| compound | case | functional | remark | HOMO energy relative to the polar Pca2_1 phase, anion-aligned [eV] | conduction band minimum relative to that of the polar Pca21 phase (aligned at the anions) [eV] |
|---|---|---|---|---|---|
| t-Hf₀.₅Zr₀.₅O₂:Ca (P42/nmc) with 3.12% Ca on the cation sublattice and 1.56% charge-compensating V_O on the O sublattice | zero stress, one Zr₁₆Hf₁₅CaO₆₃ special quasirandom structure (SQS) | HSE06 on r2SCAN+rVV10 geometries | not checked against measurements | -0.06 | 0.47 |